(010)-oriented Mg2Zn3Al2 surface (C2/m), d_slab = 10.2 Å by r2SCAN -> average distance from each atom to its closest neighbor 2.746 Å, z_max − z_min of the slab's atomic positions 8.652 Å, minimum distance between any two atoms 2.715 Å
(110)-oriented Y4RuNi3 surface (P4/mmm), d_slab = 9.5 Å by r2SCAN -> average distance from each atom to its closest neighbor 2.746 Å, z_max − z_min of the slab's atomic positions 7.295 Å, minimum distance between any two atoms 2.678 Å
(10-10)-oriented KBiS2 surface (P-3m1), d_slab = 10.5 Å by r2SCAN -> average distance from each atom to its closest neighbor 2.808 Å, z_max − z_min of the slab's atomic positions 8.874 Å, minimum distance between any two atoms 2.612 Å
(110)-oriented MgRhPdZn surface (F-43m), d_slab = 8.6 Å by r2SCAN -> average distance from each atom to its closest neighbor 2.595 Å, z_max − z_min of the slab's atomic positions 6.863 Å, minimum distance between any two atoms 2.561 Å